Calculations on scheelite-type barium molybdate (I4$_1$/a, no. 88) with HSEsol yield a formation energy from the elements of -2.61 eV/atom. In experiments on it, the formation enthalpy is -370 kcal/mol (298 K).
With DFT (r2SCAN), we obtain for MnFe64Si63 (Pm-3m) (no spin) a formation energy from the elements of -0.26 eV/atom.
With PBE0, we obtain for Zr$_7$Mo(P$_2$O$_7$)$_8$ (P-1, no. 2) a formation energy from the elements of -2.72 eV/atom.
Calculations on Y12Co6Ag (Im-3) with DFT (r2SCAN) yield a formation energy from the elements of -0.08 eV/atom.